{"compound": "MgO", "system": "substitutional Mn on the Mg site (Mn(Mg)), charge 0, spin 5/2, about Oh symmetry, nucleus: Mg with 6 O at 2.06 to 2.11 Å, 4.22 Å from the atom with the most spin, mean of 6 alike", "method": "PBEsol on HSE06 geometries", "²⁵Mg NQCC [MHz]": -1.71, "net spin within the atom's Voronoi cell [electrons]": 0.005}